PBEsol predicts that a sheet of WMoS4 (+1.5% biaxial strain in its plane) has an energy relative to the unstrained cell of 6.634 meV/atom and a mean in-plane stress, positive in tension of 2.534 N/m.
LDA gives CdHg5Te6 (C2) a volume of 28.2 Å³/atom.